DFT results

Crystal, Symmetry, Case, Functional, Remark, Substitution energy [eV]
TaMo₃S₆Se₂, No. 6, "Br(S) (site 2 of 6), 1 out of 12", DFT (LDA), doubtful: it includes the strain energy of another functional's geometry, -0.17
HfTi2N3, I4/mmm, "Zr substituting for Hf, 1 in 5", MACE-MPA-0 (machine-learned potential), -, 0.43
In₃GaSe₃S, No. 156, "As(S), biaxially strained by -3% in the ordered crystal's own (0001) plane, 1 out of 4", PBE+D3(BJ), -, 2.02
double perovskite Ba₂NaOsO₆, -, "Zr(Ba), 1 out of 8", DFT-PBE, -, -0.89
Cu, Fm-3m, "Pt substituting for Cu, 1 in 27", DFT-PBE, -, -0.69
Mo4SeTe7, P3m1, "As substituting for Te (site 3 of 7), 1 in 21", PET-OMat-S (machine-learned potential), doubtful: it includes the strain energy of another functional's geometry, 0.60
dihafnium sulfide, No. 194, "Se(S), 1 out of 8", PET-OMat-S (machine-learned potential), -, 0.84
4H-carborundum, -, "P(C) (site 1 of 2), 1 out of 16", DFT-PBE, doubtful: it includes the strain energy of another functional's geometry, 2.88
Mg₂SnSiN₄, No. 82, "Sb(Si), 1 out of 4", PET-OMat-S (machine-learned potential), -, 4.33
SbNiO₃, No. 146, "Cl(O) (site 2 of 2), 1 out of 24", DFT-PBE, doubtful, 2.48
GeSi₂N₄, No. 6, "C(N) (site 5 of 8), 1 out of 16", DFT-PBE, -, 2.90
niobium molybdenum nitride NbMoN₂, No. 25, "Hf(Nb), 1 out of 8", DFT (r2SCAN), doubtful, -1.19
rubidium chromium chloride Rb₃Cr₂Cl₉, No. 194, "Ta(Cr), 1 out of 4", PET-OMat-S (machine-learned potential), -, 0.00
tausonite (strontium titanium trioxide), -, "Ga(Ti), 1 out of 8", DFT-PBEsol, doubtful: it includes the strain energy of another functional's geometry, 5.66
Mn-Hg-Sn compound Mn₂HgSn, No. 47, "Al(Sn), 1 out of 8", PET-OMat-S (machine-learned potential), -, -0.62
HfZr₂CN₂, No. 164, "S(C), 1 out of 4", AM05, doubtful: it includes the strain energy of another functional's geometry, 0.26
copper gallium titanium oxide CuGaTi₂O₆, No. 146, "In(Ga), 1 out of 4", SevenNet-0 (machine-learned potential), -, 0.51
HfMoCN, No. 156, "Na(Hf), 1 out of 9", DFT-PBEsol, -, 3.13
Al₂NP, No. 156, "Hg(Al) (3-fold site), biaxially strained by -0.5% in the ordered crystal's own (0001) plane, 1 out of 18", DFT-PBEsol, -, 1.88
copper selenide Cu₃Se₂, No. 35, "Br(Se) (8-fold site), 1 out of 12", DFT (r2SCAN), doubtful: it includes the strain energy of another functional's geometry, -0.14
ordered Si₀.₅Ge₀.₂₅Sn₀.₂₅, No. 160, "Ga(Sn), 1 out of 7", DFT (LDA), doubtful: it includes the strain energy of another functional's geometry, -0.35
Cu2CdGeTe4, C2, "P substituting for Te (site 1 of 2), under +0.75% of biaxial strain in the (110) plane, 1 in 20", DFT-PBEsol, doubtful: it includes the strain energy of another functional's geometry, 0.60
zirconium sulfocarbide MAX phase, -, "Cl(C), 1 out of 8", PET-OMat-S (machine-learned potential), -, 1.97
ordered Mg₀.₈Zn₀.₂O, No. 166, "F(O) (site 3 of 3), 1 out of 20", PBE+D3, doubtful: it includes the strain energy of another functional's geometry, 1.31